1. Au3InSbBi (P21/m), (100) surface, 14.8 Å film: rev-vdW-DF2 work function 4.37 eV
2. Mg2ZnSi (Amm2), (010) surface, 9.7 Å film: DFT-HSE06 work function 4.14 eV